Computed values

At the DFT-LDA level, Ag2HgSiTeSe3 (Pmn21) (remark: doubtful: it includes the strain energy of another functional's geometry) shows a ΔHf of -0.2 eV/atom.

According to PET-OMat-S (machine-learned potential), SrBaTi₂N₄ (P4mm) has a bulk elastic modulus of 111 GPa.

According to HISS, Ti4GaC2P (P-6m2) has a V/N of 13 Å³ per atom.

According to DFT (PBEsol), Ga₄N₃As (P3m1) (uniaxial [11̄00] strain of -3%) has a V/N of 14 Å³ per atom.

At the r2SCAN meta-GGA level, PdPt2Pb2 (R-3m) (remark: without LO-TO splitting) shows a maximum zone-center phonon frequency (no LO-TO splitting) of 145 1/cm.

At the DFT (PBEsol) level, CdCN2 (I-42d) shows an effective mass of electrons of 0.83 m0.

At the DFT (PBEsol) level, Ti₂FeB₆ (R3̄m) shows a lowest optical-branch frequency at the BZ center (negative for an imaginary mode) of 177.6 1/cm.

At the r2SCAN+SOC level, Au₂CrO₂ (P3̄m1) (+1% (0001) biaxial strain) (remark: doubtful: the k-mesh, or the interpolation on it, may be too coarse) shows a magnetization M of 0.5 μB/atom.